Computed values

| formula | case | method | remark | result |
|---|---|---|---|---|
| L12 Pt3Zr | crystal structure from r2SCAN | HSE06 + Boltzmann transport with a constant relaxation time | the same calculation in r2SCAN missed its lab check on Hall coefficients for a constant mean free path; the mean Hall coefficient's sign depends on the scattering that is assumed | ordinary weak-field Hall coefficient at 295 K (negative if electron-like) 25.5 ×10⁻¹⁰ m³/C |
| otherwise H-covered Si(001)-2×1 | gain peak (mostly the antisymmetric Si-H stretch of SiH3 bonded to Si) in the infrared difference spectrum (after less before, reacting groups only, field normal to the surface, 20 cm-1 line width) of the step Si2H6(g) → Si2H5* + H* (at the two atoms of one dimer (bare Si and bare Si)), 2.4 nm² cell | r²SCAN+rVV10 | not checked against measurements; this method's intensities are noisy on Si and Ge, and weak ones by twofold or more; the product may have lower forms | infrared intensity gained (per cell, as that of one line of the same height) 66 km/mol |
| vacant S site near the amorphous HfO2/monolayer WS2 interface | in monolayer WS2, 1.5 Å from interface 2, coordinated by 3 W | r²SCAN+rVV10 | one site in one model; the same calculation in HSE06 missed its lab check | effective correlation energy U (charge -1) 0.58 eV; effective correlation energy U (charge -2) 0.54 eV |
| MoO(HCl)NCl_ads → MoONCl_ads + HCl_ads on Mo2N(001) (β phase, Mo/N surface termination) | - | RPBE//rev-vdW-DF2 | a bond is so stretched that an adsorbate may be little more than its pieces | activation barrier from the adsorbed reactant 0.20 eV |